Q: What does r2SCAN+rVV10 give for the (1-10) surface of C21H13CdNO4 (P-1) (ending in O (out of O2H) over 2 H, CH, OH (out of O2H) and H, from the bulk band edges)?
A: The ionization energy is 6.51 eV.

Q: What does PBE0 give for the Ge_Si-Ti_Si complex in beta-trisilicon tetranitride (remark: Ge_Si–Ti_Si(-3) has rearranged away from the named sites; some electrons of Ge_Si–Ti_Si(-3) may be the host's own)?
A: The (1-/3-) defect level above the top of the valence band is 5.40 eV.